[r2SCAN meta-GGA] monoclinic In5Cu2Zr4 in P2/m, (10-3) slab: E_vac − EF = 3.99 eV
[PBEsol, with HSE06's band energies] tetragonal TiSrN2 in P4/nmm: acoustic phonon contribution to electron resistivity (to the nearest 5%) = 5 %, electron transport relaxation time τe = 32 fs, electron mobility along the highest-mobility axis (full matrix elements) = 290 cm² V⁻¹ s⁻¹, absolute value of the Seebeck coefficient S at n = 10¹⁸ cm⁻³ (n-type, same model) = 410 uV/K, HSE06 electron DOS effective mass = 0.98 m₀, acoustic-phonon share of the inverse hole mobility 1/μh (nearest 5%) = 10 %